Computed values

r2SCAN ΔSCF on r2SCAN+rVV10 geometries predicts that a C atom (in C9H24HfN3; bonded to 3 H and N; one of 3 alike) of the adsorbed product of the step Hf(NEtMe)4 → Hf(NEtMe)3* + NEtMe* on bare wurtzite ZnO(10-10) surface (coverage 0.75 per nm²) (remark: not checked against measurements; the product may have lower forms) has a C 1s core-level shift relative to C bonded to 3 H and one N in gas-phase Hf(NEtMe)4 of 0.03 eV, an initial-state contribution to the C 1s core-level shift relative to C bonded to 3 H and N in gas-phase Hf(NEtMe)4 of 1.17 eV and a final-state term ΔE_final of the C 1s binding-energy shift from C with 3 H and one N as nearest neighbours in Hf(NEtMe)4 vapour of -1.14 eV. PBEsol ΔSCF on r2SCAN+rVV10 geometries predicts that a C atom (bonded to 3 H and N; one of 2 alike) of intact adsorbed 1,3-dimethylimidazol-2-ylidene on pristine Ru(0001) (coverage 0.99 per nm²) (remark: not checked against measurements) has a core-level C 1s binding-energy shift (relative to C bonded to 3 H and N in gaseous IMe, after adding the adsorbate-free surface's work function) of -0.71 eV. RPBE ΔSCF on r2SCAN+rVV10 geometries predicts that a C atom (in CH3Cl2Si; bonded to 3 H and Si) of reacted SiMeCl3 (split into CH3Cl2Si (on Ni) and Cl (on Al and Ni)) on pristine NiAl (110) facet (coverage 1.08 per nm²) (remark: not checked against measurements; other products may be lower) has a core-level C 1s binding-energy shift (relative to C bonded to 3 H and Si in gaseous SiMeCl3, after adding the adsorbate-free surface's work function) of -2.18 eV. RPBE ΔSCF on r2SCAN+rVV10 geometries gives a C atom (bonded to H, 2 C and Ir; one of 6 alike) of intact adsorbed (1,3-cyclohexadiene)(methylcyclopentadienyl)iridium on bare Ir(111) (coverage 0.98 per nm²) (remark: not checked against measurements; partly dissociated, with a bond stretched by over 18%) a core-level C 1s binding-energy shift (relative to C bonded to H, 2 C and Ir in gaseous Ir(MeCp)(chd), 1.44, 1.52 and 2.13 Å from its heavy neighbours, after adding the adsorbate-free surface's work function) of 0.43 eV.